Simulation summary

According to RPBE//rev-vdW-DF2, the surface reaction CHNC(CH3)NC(ads) + O(ads) → CNC(CH3)NC(ads) + OH(ads) on Ni(111) has an Ea relative to separately adsorbed reactants of 0.91 eV.
At the RPBE ΔSCF on r²SCAN+rVV10 geometries level, a C atom (bonded to 2 H and 2 C; one of 2 alike) of intact adsorbed Ru(EtCp)2 on bare Mo(110) (coverage 0.89 per nm²) (remark: not checked against measurements; partly dissociated, with a bond stretched by over 18%) shows a core-level C 1s binding-energy shift (relative to C bonded to 2 H and 2 C in gaseous Ru(EtCp)2, after adding the adsorbate-free surface's work function) of -0.45 eV.